DFT results

Compound  Space group  System  Method  Result
trigonal MgTe  No. 164  -  LDA  harmonic average of the effective mass of holes over crystal directions 0.358 m₀; G_VRH 9.26 GPa; E_VRH 25.17 GPa; elastic constant C11 51.12 GPa; elastic constant C12 32.18 GPa
monoclinic SiAsS3  No. 12  -  TASK  electron effective mass m* 0.74 m₀
orthorhombic CTe2  No. 60  at 1 GPa  rVV10  V/N 31.0 Å3/atom
triclinic C6H10Br2HgN2S4  No. 2  at 6 GPa  HSE06+D3  theoretical lowest direct band-gap energy E_dir 3.804 eV